## tetragonal NiTa4Si (space group P4/mcc, No. 124), wavelength: 633, thickness: 10
r²SCAN results
lowest plasma energy ħω_p over all polarisations: 2.11 eV
reflectivity R(λ = 633 nm): 55 %
−ε1/ε2 at 633 nm: 0.00
lightness in CIE L*a*b* colour space: 79
a* (+ red, − green): 0.00
b* color value (+ yellow, − blue): -1